formula & case & functional & remark & initial-state chemical shift of the Ga 1s binding energy from its mean in the defect-free film [eV] & initial-state chemical shift of the Ga 1s XPS binding energy from the same atom's defect-free value [eV] \\
\hline
InGaZnO4 (amorphous, low density, 5.24 g/cm³) & Ga atom (bonded to 4 O; 1.92 Å from the defect) at an O vacancy (charge +2; the missing O was bonded to 1 In, 2 Ga and 1 Zn; nearest metals Ga at 1.9 Å, Ga at 2.0 Å, Zn at 2.1 Å, In at 2.5 Å and Zn at 3.7 Å) & DFT-r2SCAN & not checked against measurements; a learned potential made the glass; includes a lasting rearrangement of the glass; without the cell's charged background, about 0.2 eV higher per unit of positive charge; with the core hole its sign may differ & 0.03 & -0.06 \\